First-principles data

Calculations on SrPd2InSi (space group P4/nmm, No. 129) with r²SCAN-L yield an electronic density of states near the Fermi level (within about 0.4 eV) of 0.532 states/eV per atom.

With DFT (LDA), we obtain for a niobium dopant on a titanium site (Nb_{Ti}) in Ti2Rh6B (space group Fm-3m, No. 225) (substituted fraction x = 1/8) an electronic density of states near the Fermi level (within about 0.4 eV) of 0.543 states/eV per atom.